DFT results

When triclinic Bi₁₇W₃O₃₄ (space group P1) is calculated with HSE06, the calculated Eg is 1.60 eV. When rhombohedral KPt₂Te₃ (space group R3̄m) is calculated with HSE06, the calculated Eg is 0.86 eV.